Computed values

RhF₆ adsorbed on a MnP-type RhSi(011) slab (axes b < a < c), Si-terminated and precovered with 7.6 I per nm², slab cell with a surface area of 1.58 nm² by rev-vdW-DF2 (remark: the layer rearranges into a higher form than its reference, and a lower one may exist) => shortest bond from adsorbate F to surface Si 1.68 Å, shortest bond from adsorbate F to surface Rh 2.28 Å, longest Rh-F bond length within the adsorbate 2.22 Å